hydroxylated monoclinic HfO2(-111), with 2.3 terminal OH and 2.3 bridging OH per nm², surface Hf atom (bonded to 6 O, and to C of the adsorbate; 1.9 Å below the adsorbate-free surface's top heavy atom) beside intact adsorbed GaEt3, coverage 0.76 per nm²; PBEsol ΔSCF on r²SCAN+rVV10 geometries (remark: its lab check passed, but had no case like this; its calibration, in a metal, may not carry over; less sure for a transition metal in a compound); Hf 4f7/2 core-level binding energy (CLBE, from the surface's pre-adsorption vacuum level, aligned to one measured peak) 21.10 eV